Ca2InBi6 [C2/m] | r²SCAN+rVV10 | maximum ρλ over the transport axes 43.3 ×10⁻¹⁶ Ω m²
half-Heusler TiNiGe [F-43m] | r²SCAN | E<sub>f</sub> -0.75 eV atom⁻¹
IrPd<sub>5</sub> [P-6m2, #187] | r²SCAN | DOS at E<sub>F</sub> with SOC 1.41 per eV per atom
Ag<sub>3</sub>TeSe [R32, #155] | r²SCAN | dip position in the reflection spectrum 490 nm | dip reflectivity R<sub>dip</sub> 27 %
Ni<sub>9</sub>GaSi<sub>2</sub> [P4/mmm, #123] | r²SCAN | N(E<sub>F</sub>) 0.61 per eV per atom
Y<sub>3</sub>SiS<sub>2</sub> [P-3m1, #164] | r²SCAN | mean atomic volume 22.7 Å³/atom
AgCuCdSiS<sub>4</sub> [I-4, #82] | HSE06 | calculated bandgap 2.12 eV
Y<sub>5</sub>Pd<sub>2</sub>Ag [I4/mcm, #140] | r²SCAN | average QTAIM charge of Y 1.38 e | average QTAIM charge of Pd -2.24 e | average QTAIM charge of Ag -2.29 e
K2Mo2O7 [C2/m] | HSE06 | calculated bandgap 5.52 eV
MoPd<sub>3</sub>Cu<sub>2</sub> [P4/mmm, #123] | r²SCAN | modulus of rigidity (G) 76.2 GPa | Young's modulus 202 GPa | Poisson ratio (ν) 0.33 | ρ<sub>calc</sub> 10.9 g/cc | bulk modulus under hydrostatic loading 195 GPa | universal anisotropy factor A<sub>U</sub> 1.1
Mg<sub>14</sub>MnCrO<sub>16</sub> [Pmmm, #47] | r²SCAN+U | dE_g/dP 19.1 meV/GPa | calculated ∂E<sub>g</sub>/∂(ln V) -3.16 eV | normalized volume derivative of the magnetic moment, (V/M)(dM/dV) 0.08 | bulk modulus under hydrostatic loading 165 GPa
Rb<sub>2</sub>LiFeAs<sub>2</sub> [Ibam, #72] | r²SCAN+rVV10 | net magnetic moment μ 0.00 Bohr magnetons per atom
Mg<sub>2</sub>InN [R-3m, #166] | r²SCAN (remark: metallic, and in good metals electrons carry most of the heat) | electronic thermal conductivity from the Wiedemann–Franz law at 300 K 24 W/(m K) | ratio of bulk modulus to shear modulus 1.90 | v<sub>l</sub> 5.12 km s⁻¹ | transverse sound velocity 2.85 km s⁻¹ | average sound velocity 3.17 km s⁻¹ | Θ<sub>D</sub> 367 K | minimum lattice thermal conductivity κ<sub>min</sub> 0.91 W/(m K)
RbTl<sub>2</sub>Zn<sub>2</sub>F<sub>7</sub> [I4/mmm, #139] | r²SCAN | average QTAIM atomic volume of Rb 21.4 Å^3 | average QTAIM atomic volume of Tl 27.9 Å^3 | average QTAIM atomic volume of Zn 8.4 Å^3 | average QTAIM atomic volume of F 13.2 Å^3
K<sub>3</sub>ScSb<sub>2</sub> [Ibam, #72] | r²SCAN+rVV10 | calculated bandgap 1.33 eV
MgNi<sub>4</sub>Sn<sub>6</sub> [I-42m, #121] | r²SCAN | N(E<sub>F</sub>) 0.41 per eV per atom
Sr<sub>3</sub>Ag<sub>4</sub>Sn<sub>2</sub> [C2/m, #12] | r²SCAN | spectral width of the hyperbolic regime 0.00 eV | average interband ε₂ between 800 and 2500 nm 26
ScZr<sub>2</sub>TaO [P4/mmm, #123] | r²SCAN | n(O 2p) per atom summed over filled states 4.9 | mean energy of the filled oxygen 2p states measured from the Fermi level -6.90 eV
ZrHTeBr [R3m, #160] | r²SCAN+rVV10 | n(Te 5p) per atom summed over filled states 4.3 | VBM-referenced center of mass of the occupied Te 5p partial DOS -1.90 eV | n(Br 4p) per atom summed over filled states 5.3 | VBM-referenced center of mass of the occupied Br 4p partial DOS -4.19 eV
FePd8Al2 [C2/m] | r²SCAN | mean atomic volume 14.5 Å³/atom
Cs<sub>3</sub>CePa<sub>3</sub>Se<sub>8</sub> [R-3m, #166] | r²SCAN+rVV10 | E<sub>f</sub> -1.68 eV atom⁻¹
K<sub>2</sub>Co(CO<sub>3</sub>)<sub>2</sub>·4H<sub>2</sub>O [P2<sub>1</sub>/c, #14] | r²SCAN+U+rVV10 shifted to the HSE06 gap | direct absorption edge (α = 1 μm⁻¹) 5.50 eV | calculated offset of the absorption onset above the band gap 0.51 eV | direct absorption edge (α = 10 μm⁻¹) 6.52 eV | α<sub>dir</sub>(589 nm) 0.00 per μm | maximum theoretical PV efficiency for a 0.5-micrometer-thick absorber (direct absorption only) 0.0 %
C<sub>4</sub>H<sub>10</sub>O<sub>6</sub>Zn [C2/c, #15] | r²SCAN with spin–orbit coupling | electronic band gap at the r2SCAN+SOC level 5.61 eV
Th<sub>2</sub>Au<sub>3</sub>Zn [Imm2, #44] | r²SCAN | N(E<sub>F</sub>) 0.57 per eV per atom